Calculated properties

transition-state theory on RPBE with r2SCAN+rVV10's prefactor run on single Cr adatom on the Al(110) surface (remark: the same calculation in r2SCAN+rVV10 missed its lab check on barriers; the adatom is metastable, as it's lower once it enters or rearranges the surface; the prefactor is assumed, and may be tenfold off) finished: exchange rate per path with a surface atom at 25 °C = 9.9e+07 s⁻¹, exchange rate per path with a surface atom at 100 °C = 8e+08 s⁻¹, exchange rate per path with a surface atom at 250 °C = 8.8e+09 s⁻¹, exchange rate per path with a surface atom at 400 °C = 3.3e+10 s⁻¹
transition-state theory on PBEsol with r2SCAN+rVV10's prefactor run on a single Ag adatom on Cu(110) (remark: the same calculation in r2SCAN+rVV10 missed its lab check on barriers; the prefactor is assumed, and may be tenfold off) finished: exchange rate per path with a surface atom at 25 °C = 48000 s⁻¹, exchange rate per path with a surface atom at 100 °C = 1.6e+06 s⁻¹, exchange rate per path with a surface atom at 250 °C = 8.4e+07 s⁻¹, exchange rate per path with a surface atom at 400 °C = 7.6e+08 s⁻¹
transition-state theory on PBEsol with r2SCAN+rVV10's prefactor run on a single Os adatom on Ir(100) (remark: the same calculation in r2SCAN+rVV10 missed its lab check on barriers; the prefactor is assumed, and may be tenfold off) finished: exchange rate per path with a surface atom at 25 °C = 8.2 s⁻¹, exchange rate per path with a surface atom at 100 °C = 1600 s⁻¹, exchange rate per path with a surface atom at 250 °C = 670000 s⁻¹, exchange rate per path with a surface atom at 400 °C = 1.9e+07 s⁻¹
transition-state theory on PBEsol run on single Pt adatom on the Mg(0001) surface (remark: the same calculation in r2SCAN+rVV10 missed its lab check on barriers; the adatom is metastable, as it's lower once it enters or rearranges the surface; the prefactor is assumed, and may be tenfold off) finished: exchange rate per path with a surface atom at 25 °C = 6.8e+09 s⁻¹, exchange rate per path with a surface atom at 100 °C = 3.4e+10 s⁻¹, exchange rate per path with a surface atom at 250 °C = 2.2e+11 s⁻¹, exchange rate per path with a surface atom at 400 °C = 6.9e+11 s⁻¹